Computed values

Formula; Symmetry; Functional; Δn; Refractive index; lab value
InBa₂SbO₆; Fm3̄m; r2SCANh, of the electrons alone, at long wavelengths; 0.000; 2.009; -
ordered CdSiAs₁.₅P₀.₅; C2; r2SCAN, of the electrons alone, at long wavelengths; 0.034; 3.300; -
weberite-type TaLa₃O₇; -; r2SCANh, of the electrons alone, at long wavelengths; 0.022; 2.063; -
Lu₂Ge₂O₇; C2/m; HSE06, of the electrons alone, at long wavelengths; 0.036; 1.778; -
titanium tin oxide (Ti₃SnO₈); Cmmm; r2SCAN, of the electrons alone, at long wavelengths; 0.226; 2.468; -
Ca2Sn3O8; C2/m; r2SCANh, of the electrons alone, at long wavelengths; 0.122; 1.819; -
BaAl2O(BO3)2; R32; r2SCAN0, of the electrons alone, at long wavelengths; 0.070; 1.515; -
CdAlSbTe; Pmn21; HSE06, of the electrons alone, at long wavelengths; 0.034; 2.924; -
Sn₆SiO₈; F4̄3m; r2SCANh, of the electrons alone, at long wavelengths; 0.000; 2.184; -
BaSc₂S₄O₁₂; P1̄; r2SCANh, of the electrons alone, at long wavelengths; 0.103; 1.726; -
scandium iridium oxide (Sc₆IrO₁₂); R3̄; HSE06, on the structure from r2SCAN, of the electrons alone, at long wavelengths; 0.061; 2.288; -
Ag2BiO3; Pnn2; r2SCAN, of the electrons alone, at long wavelengths; 0.149; 2.911; -
MgZn4O5; Cmc21; r2SCAN, of the electrons alone, at long wavelengths; 0.024; 1.972; -
β-Ga₂O₃; -; r2SCANh, of the electrons alone, at long wavelengths; 0.035; 1.899; refractive index 1.9 (β, approximate, near infrared)
titanium tin oxide (Ti₂SnO₆); P3̄1m; B3LYP, of the electrons alone, at long wavelengths; 0.238; 2.292; -
cubic InAs; F4̄3m; HSEsol, of the electrons alone, at long wavelengths; 0.000; 3.472; refractive index 3.5 (approximate)
delafossite InAgO₂; R3̄m; r2SCANh, of the electrons alone, at long wavelengths; 0.072; 2.176; -
K₃SbO₄; P2/c; r2SCANh, of the electrons alone, at long wavelengths; 0.075; 1.708; -
calcium tin oxide (Ca₂SnO₄); Pbam; HSE06, of the electrons alone, at long wavelengths; 0.055; 1.865; -
monoclinic LiVO3; C2/c; r2SCAN+U, of the electrons alone, at long wavelengths; 0.184; 1.910; -
Mg2CdSe3; Cc; r2SCANh, of the electrons alone, at long wavelengths; 0.004; 2.164; -
FeCa₃Si₂O₈; Pmc2₁; HSE06, on the structure from r2SCAN+U, of the electrons alone, at long wavelengths; 0.030; 1.710; -
LiLuF4; I41/a; r2SCAN0, of the electrons alone, at long wavelengths; 0.024; 1.471; refractive index 1.46 (single crystal, at 1000 nm, in the basal plane)
BaSnB₂O₆; R3̄; r2SCANh, of the electrons alone, at long wavelengths; 0.094; 1.719; -